Within AM05, Al2Ga2Se3S2 (Cm) is found to have an electronic density of states near the Fermi level (within about 0.4 eV) of 0.212 states/eV per atom.

Within HSEsol, Al substituting for Si in LaRh6Si3Sb (P-6m2) (1 in 9) is found to have an electronic density of states near the Fermi level (within about 0.4 eV) of 0.273 states/eV per atom.

K2CdO2 (Pbcn) was studied in HISS, where its computed band gap equals 3.4 eV.

YCoF5 (C2/c) was studied in r²SCAN+rVV10, where its highest spin magnetic moment among all atomic sites equals 2.681 μ_B.

A neutral Ti-site vacancy (next to 12 Ti) in Ti7Al (Fm-3m) (32 atoms per supercell) was studied in BEEF-vdW, where its electronic density of states near the Fermi level (within about 0.4 eV) equals 1.486 states/eV per atom.

Within HSEsol, a Li-on-Mg substitution in MgPtGa3 (I4mm) (20% Li substitution) is found to have an electronic density of states near the Fermi level (within about 0.4 eV) of 0.304 states/eV per atom.

Within hybrid DFT (HSE06), the Fe6CoPt2Ni(110) surface (P4mm) (3.8-Å-thick slab) is found to have a net spin moment of 2.3 μ_B/atom.

La5Ag2Zn (I4/mcm) was studied in DFT (LDA), where its electronic density of states near the Fermi level (within about 0.4 eV) equals 1.154 states/eV per atom.

Within DFT (r2SCAN), the neutral Li interstitial in Na5H4F (R-3m) (40-atom supercell, elemental reference states) is found to have an E_f of 2.5 eV.

HfZr2S6 (P-3m1) was studied in DFT (r2SCAN), where its lattice parameter a equals 4.703 Å, its lattice constant c equals 9.145 Å, its crystal density equals 5.246 g cm⁻³, its average nearest-neighbor distance equals 2.555 Å and its shortest interatomic distance d_min equals 2.525 Å.

A neutral Sb vacancy (site 4 of 4) in Al6NAsSb4 (C2) (36-atom cell, from the pure elements) was studied in MACE-MPA-0+D3(BJ) (machine-learned potential), where its E_f equals 2.2 eV.

Within DFT (r2SCAN), the Y2Pt6P(0001) surface (R-3m) (11.3-Å-thick slab) is found to have an electronic density of states near the Fermi level (within about 0.2 eV) of 0.222 states/eV per atom.